First-principles data

Re on a lattice site in silicon (charge +1, spin 1, about Td symmetry, nucleus: Si with 4 Si at 2.35 to 2.36 Å, 4.54 Å from the atom with the most spin, mean of 12 alike) was studied in DD-PBE0 on HSE06 geometries (remark: the isotropic part lacks core polarization), where its isotropic hyperfine constant a(²⁹Si) equals 0.91 MHz and its A_dip(²⁹Si) (A∥ = A_iso + 2A_dip) equals -0.25 MHz. the surface reaction CH2C(C)CH2O(ads) + O(ads) → CH2C(C)CHO(ads) + OH(ads) on Ru(10-15) was studied in r²SCAN+rVV10//rev-vdW-DF2 (remark: not checked against measurements), where its ΔE_r (each adsorbed species calculated separately) equals 0.05 eV. The reaction Hf(OiPr)4 → C12H27HfO4* + H* (by C-H scission; Hf(OiPr)4 = tetraisopropoxohafnium) on bare (110) face of molybdenum (slab cell with a surface area of 1.54 nm²) was studied in optB88-vdW//r²SCAN+rVV10 (remark: not checked against measurements), where its adsorbed-product state energy with respect to the isolated reactants equals -3.87 eV. Within HSEsol, an oxygen–indium divacancy (V_O–V_In) in IGZO (space group P2/m, #10) (ordered cations, ground-state configuration in each charge state) (remark: the supercell may bias an open shell's anisotropy; not checked against measurements) is found to have a dE_f/dε for biaxial strain in the (001) plane, tension positive, q = 0 of 44 meV/% and a strain derivative of the defect formation energy under uniaxial tension along [100], charge state 0 of 52 meV/%. Within RPBE//rev-vdW-DF2, the reaction AlF2I* → AlF2* + I* on Al-terminated Al3Ti(110) (remark: this method puts whole depositions too far uphill) is found to have a ΔE_r (each adsorbed species calculated separately) of 0.14 eV. Within PBEsol, Ru diffusing interstitially in monoclinic hafnia (path: the lowest for long-range travel within one plane, charge +1) (remark: not checked against measurements) is found to have an activation barrier for hopping of 3.13 eV and a migration volume ΔV_m = ∂E_m/∂P of 14.6 Å³. Within r2SCAN, B on F's site in CaF2 (space group Fm-3m) (remark: this charge state isn't settled) is found to have a d_min(B–F), q = 0 of 1.57 Å, a B dopant offset from the lattice site at q = 0 of 0.58 Å, a d_min(B–Ca), q = -2 of 2.32 Å, a B dopant offset from the lattice site at q = -2 of 0.46 Å, a d_min(B–Ca), q = -4 of 2.37 Å and a B dopant offset from the lattice site at q = -4 of 0.93 Å. the reaction Cu(C2H4)* → Cu* + C2H4* on Al-terminated θ-CuAl2(001) was studied in harmonic transition-state theory on RPBE//rev-vdW-DF2 (remark: the surface itself rearranges), where its 300 °C reverse rate constant per site at unit coverages, log10(k/s⁻¹) equals 10.4.